Calculated properties

compound; space group; method; result
monoclinic Cu3(SeO3)2I2; C2/m; r2SCAN+U+rVV10; largest sphere-integrated spin magnetic moment 0.63 Bohr magnetons
rhombohedral Au6Zn12Sn; R-3m; r2SCAN; theoretical electronic band gap 0.00 eV
triclinic Ag5Os2Cl12; P-1; r2SCAN+rVV10; "Drude plasma frequency 0.96 eV; rms Fermi velocity ⟨v_F²⟩^(1/2) 1.62 ×10⁵ m/s; resistivity–mean free path product (ρλ) 89.4 ×10⁻¹⁶ Ω m²; min. plasma freq. 0.48 eV; plasma frequency along the direction where it is highest 1.46 eV; ρ0λ along the best axis 40.6 ×10⁻¹⁶ Ω m²"
TiV2P; Cmcm; r2SCAN; ρλ along the worst axis 15.9 ×10⁻¹⁶ Ω m²
tetragonal Ti2VPtC; P4/mmm; r2SCAN; average volume per atom 13.6 Å3/atom
rhombohedral Y8PTe4Se3; R-3m; r2SCAN+rVV10; ΔHf -1.83 eV per atom
orthorhombic La2Pd8B; Amm2; r2SCAN; "electric field gradient Vzz at La -3.88 ×10²¹ V/m²; lanthanum electric field gradient (EFG) asymmetry parameter 0.48; La NQCC (absolute value) 19.3 MHz; highest zero-field quadrupole resonance frequency of the La nuclei 4.04 MHz; electric field gradient Vzz at B 0.96 ×10²¹ V/m²; boron electric field gradient (EFG) asymmetry parameter 0.74"
monoclinic Sc3InSn2; C2/c; r2SCAN; ρλ along the worst axis 34.8 ×10⁻¹⁶ Ω m²